Calculated properties

## CeAuOS (space group Cmme, #67)
PBEsol results
longest distance from Au to its first shell of neighbours: 2.415 Å

## rubidium zinc gold telluride (RbZnAuTe2) (space group Cmme, #67)
HSE06 results
longest distance from Au to its first shell of neighbours: 2.593 Å